| Compound | Symmetry | Theory | Result |
|---|---|---|---|
| Ca₃CdON₂ | P4/mmm | r2SCAN + SOC | valence spin splitting 0.00 meV; valence spin splitting coefficient α 0.00 eV Å; conduction spin splitting 0.00 meV; conduction spin splitting coefficient α 0.00 eV Å |
| C₁₆H₂₀S₂Si₂ | P2₁/c | r2SCAN + SOC | valence spin splitting 0.00 meV; valence spin splitting coefficient α 0.00 eV Å; conduction spin splitting 0.00 meV; conduction spin splitting coefficient α 0.00 eV Å |
| NaSrScF6 | P-31c | r2SCAN + SOC | valence spin splitting 0.00 meV; valence spin splitting coefficient α 0.00 eV Å; conduction spin splitting 0.00 meV; conduction spin splitting coefficient α 0.00 eV Å |
| C7H16N2O4 | P21 | r2SCAN + SOC | valence spin splitting 0.00 meV; conduction spin splitting 0.00 meV |
| Ti₂O(PO₄)₂ | C2/m | r2SCAN + SOC | valence spin splitting 0.00 meV; valence spin splitting coefficient α 0.00 eV Å; conduction spin splitting 0.00 meV; conduction spin splitting coefficient α 0.00 eV Å |
| K₃PaNb₂O₉ | P3̄m1 | r2SCAN + SOC | valence spin splitting 0.00 meV; valence spin splitting coefficient α 0.00 eV Å; conduction spin splitting 0.00 meV; conduction spin splitting coefficient α 0.00 eV Å |
| ordered Hf₀.₅Zr₀.₅S₃ | Pm | r2SCAN + SOC | valence spin splitting 6 meV; conduction spin splitting 0.00 meV |
| Cu₈SiS₆ | Pmn2₁ | r2SCAN + SOC | valence spin splitting 27 meV; valence spin splitting coefficient α 0.39 eV Å; conduction spin splitting 0.00 meV |
| TlPd₃O₄ | Fm3̄m | r2SCAN + SOC | valence spin splitting 0.00 meV; valence spin splitting coefficient α 0.00 eV Å; conduction spin splitting 0.00 meV; conduction spin splitting coefficient α 0.00 eV Å |
| Li₄WO₅ | P1̄ | r2SCAN + SOC | valence spin splitting 0.00 meV; valence spin splitting coefficient α 0.00 eV Å; conduction spin splitting 0.00 meV; conduction spin splitting coefficient α 0.00 eV Å |
| Pb₂YSbO₆ | C2/m | r2SCAN + SOC | valence spin splitting 0.00 meV; valence spin splitting coefficient α 0.00 eV Å; conduction spin splitting 0.00 meV; conduction spin splitting coefficient α 0.00 eV Å |
| cubic Mg₃B₇O₁₃Br boracite | - | r2SCAN + SOC | valence spin splitting 4 meV; conduction spin splitting 0.00 meV |